Computed values

Al substituting for Fe (AlFe) in a sheet of Fe2Ga2S5 (substituted fraction x = 1/8) was studied in DFT (r2SCAN) (remark: not the ground state; doubtful), where its work function φ equals 4.12 eV.
The (010) surface of Sc2Ru3Al (Cmmm) (19.7 Å film) was studied in r2SCAN+SOC, where its work function φ equals 4.25 eV.